Calculated properties

Q: What does DFT-r2SCAN give for CuIn₃Si₂ (space group Pbcm, orthorhombic)?
A: The density ρ is 5.85 g/cm^3, the energy relative to the most stable decomposition products is 79 meV per atom, the cohesive energy per atom is 3.36 eV/atom and the N(EF) is 0.28 per eV per atom.

Task: estimate the DFT-r2SCAN result for TlIn3S5 (space group P21/m).
Answer: magnetic moment 0.0 μB per atom

Task: estimate the r²SCAN+rVV10 result for Ge2Te (space group Cmcm).
Answer: volume per atom 28 Å3/atom

Q: What does DFT-r2SCAN give for the (130) surface of AgAlTe₂ (space group Pmc2₁, orthorhombic)?
A: The surface energy per unit area is 0.2 J m⁻².

Task: estimate the DFT-r2SCAN result for FeGaAl2 (space group P42/mnm).
Answer: magnetic moment 0.0 μB per atom

Q: What does DFT-r2SCAN give for Fe₄Ni₄N (space group I4/mmm, tetragonal)?
A: The bulk modulus B is 195 GPa.

Q: What does r²SCAN+rVV10 give for Zn2Nb2Te5 (space group P-3m1)?
A: The volume per atom is 24 Å3/atom.

Q: What does r²SCAN+U give for Rb₃LiMn₂InF₁₁ (space group P4/nmm, tetragonal)?
A: The heat of formation is -3.0 eV/atom.